Computed values

| Compound | Functional | Remark | Binding energy of the free neutral atom to the sheet (positive if bound) [eV] |
|---|---|---|---|
| adatom of H on free-standing monolayer MoS2 (2H) under 4% biaxial tension | HSE06 hybrid DFT | depends on the cell's size; not checked against measurements | 1.07 |
| an adatom of Cu on free-standing monolayer 2H-MoSe2 | r2SCAN+rVV10 | not checked against measurements | 1.63 |
| interstitial S atom inside a free-standing 2H-WS2 monolayer at −2% biaxial strain | r2SCAN+rVV10 | the same atoms are lower as another defect; not checked against measurements | -4.98 |
| F adatom on a freestanding 1T-phase ZrSe2 monolayer | rev-vdW-DF2 | depends on the cell's size; not checked against measurements | 3.62 |
| an adatom of Fe on free-standing monolayer phosphorene | HSE06 hybrid DFT | the same atoms are lower as another defect; not checked against measurements | 1.75 |
| single S atom adsorbed on a suspended 2H-MoTe2 monolayer | r2SCAN+rVV10 | not checked against measurements | 2.12 |
| Ti adatom on a freestanding 1T-phase PtS2 monolayer | r2SCAN+rVV10 | the same atoms are lower as another defect; not checked against measurements | 4.99 |
| N adatom on a freestanding 1T-phase HfS2 monolayer | rev-vdW-DF2 | the same atoms are lower as another defect; not checked against measurements | 2.14 |
| an adatom of Li on free-standing monolayer 1T-PtSe2 | rev-vdW-DF2 | not checked against measurements | 2.08 |
| single Al atom adsorbed on a suspended 2H-WSe2 monolayer | HSE06 hybrid DFT | not checked against measurements | 0.72 |
| an adatom of H on the Se face on free-standing monolayer WSSe (Janus 2H) | HSE06 hybrid DFT | the same atoms are lower as another defect; not checked against measurements | 0.20 |
| an adatom of Cl on free-standing monolayer PdS2 (pentagonal) | HSE06 hybrid DFT | not checked against measurements | 0.94 |
| Sn adatom defect in free-standing monolayer h-BN | r2SCAN+rVV10 | not checked against measurements | 0.56 |
| tin adatom on a single layer of GaS in vacuum, with no substrate | rev-vdW-DF2 | not checked against measurements | 0.87 |